Crystal & Symmetry & Case & Method & Remark & Specific surface energy [J/m²] & measured \\
\hline
CsRb$_3$IrCuC$_4$ & No. 156 & (11-20) surface plane, 10.9 Å slab & PET-OMat-S (machine-learned potential) & - & 0.21 & - \\
2H-copper indium oxide & No. 194 & (11-20) surface plane, 5.0 Å slab & r²SCAN+D3(BJ) & doubtful: it includes the strain energy of another functional's geometry & 1.26 & - \\
zinc-blende copper(I) chloride & No. 216 & (110) surface plane, 7.5 Å slab & DFT (r2SCAN) & - & 0.08 & - \\
HfZrC & No. 31 & (100) surface plane, 10.0 Å slab & DFT (LDA) & - & 2.78 & - \\
nickel monoaluminide & No. 166 & (10-10) surface plane, 4.7 Å slab & MACE-MPA-0 (machine-learned potential) & - & 1.43 & - \\
InGa$_5$As$_6$ & No. 157 & (10-10) surface plane, 12.1 Å slab & DFT-PBEsol & - & 0.57 & - \\
potassium trisulfide & No. 36 & (100) surface plane, 3.6 Å slab & DFT-PBEsol & - & 0.30 & - \\
cadmium indium selenide & No. 121 & (101) surface plane, 5.2 Å slab & MACE-MPA-0 (machine-learned potential) & - & 0.31 & - \\
NiCu$_3$ & No. 166 & (11-20) surface plane, 4.9 Å slab & MACE-MPA-0 (machine-learned potential) & - & 1.75 & - \\
zinc-blende aluminum antimonide & - & (110) surface plane, 6.6 Å slab & DFT (LDA) & - & 0.76 & - \\
Pb5Se2Te3 & C2/m & (010) surface, 12.6 Å film & SevenNet-0 (machine-learned potential) & - & 0.12 & - \\
CoNi$_2$ & No. 164 & (0001) surface plane, 6.0 Å slab & PET-OMat-S (machine-learned potential) & - & 1.91 & - \\
CuPt-ordered In$_2$AsSb & No. 160 & (11-20) surface plane, 9.1 Å slab & MACE-MPA-0 (machine-learned potential) & - & 0.39 & - \\
hcp Pd & P63/mmc & (10-10) surface, 4.8 Å film & BLYP & - & 0.94 & Pd (fcc, Fm-3m): mean surface energy = 2.1 J/m² \\
ZrTiO4 & C2/m & (100) surface, 12.1 Å film & rigid-ion Morse (force field) & - & 1.27 & - \\
low quartz (silica) & - & (0001) surface plane, 10.9 Å slab & AM05 & - & 2.43 & SiO2 (quartz, P3121): mean surface energy = 0.78 J/m² (powder) \\
La$_2$CdSi & No. 38 & (010) surface plane, 6.8 Å slab & DFT (LDA) & doubtful: it includes the strain energy of another functional's geometry & 1.14 & - \\
SrCaH$_4$ & No. 26 & (010) surface plane, 20.8 Å slab & DFT-PBEsol & - & 0.70 & - \\
PdNiGe$_2$ & No. 11 & (010) surface plane, 3.5 Å slab & PET-OMat-S (machine-learned potential) & - & 0.91 & - \\
chalcopyrite CuGaSe2 & I-42d & (110) surface, 7.9 Å film & DFT-PBE & doubtful: it includes the strain energy of another functional's geometry & 0.31 & - \\
WMoN2 & P-3m1 & (10-10) surface, 9.8 Å film & DFT (LDA) & doubtful: it includes the strain energy of another functional's geometry & 2.55 & - \\
CrNi$_3$ & No. 187 & (11-20) surface plane, 7.4 Å slab & DFT-PBEsol & doubtful & 2.90 & - \\
CuSn$_4$ & No. 68 & (110) surface plane, 11.1 Å slab & rev-vdW-DF2 & doubtful: it includes the strain energy of another functional's geometry & 0.60 & - \\
CeO2 & I41/amd & (100) surface, 6.4 Å film & DFT (LDA) & - & 0.84 & CeO2 (Fm-3m): mean surface energy = 0.86 J/m² (surface enthalpy, hydrated surface, averaged over facets, calorimetry on nanoparticles) \\